First-principles data

| Compound | Space group | Method | Remark | Energy of mixing from CdSnAs2 and CdGeAs2 in the I-42d structure [meV/atom] |
|---|---|---|---|---|
| ordered CdSn0.75Ge0.25As2 | C2, monoclinic | MS2 | doubtful: it includes the strain energy of another functional's geometry | 4.483 |